Computed values

Q: What does HSE06 ΔSCF on r2SCAN geometries give for an O atom (of a hydroxyl; neighbours Ga at 1.89 Å (which has 4 O), Zn at 2.14 Å (4 O), Zn at 2.43 Å (4 O); H at 0.980 Å; 0.98 Å from the defect) at interstitial H (charge -1; as a hydroxyl; nearest metals Ga at 2.3 Å, Ga at 2.4 Å, Ga at 2.7 Å, Zn at 2.7 Å and Zn at 2.7 Å) in glassy InGaZnO₄ (remark: a learned potential made the glass; the structure isn't a minimum in HSE06; it may ionize in a larger cell; metals trap two of the electrons, and in HSE06 such forms are almost never as stable as charge +1; includes a lasting rearrangement of the glass; without the cell's charged background, about 0.2 eV higher per unit of positive charge)?
A: The core-level O 1s binding-energy shift (relative to its element's mean in the defect-free film) is 1.49 eV.